Calculated properties

compound; symmetry; case; functional; largest spin moment on one atom [μB]; largest orbital moment on one atom, in size [μB]
HfFe2Ge; Fm-3m; (110) surface, 4.2 Å film; LDA+SOC; 0.657; 0.041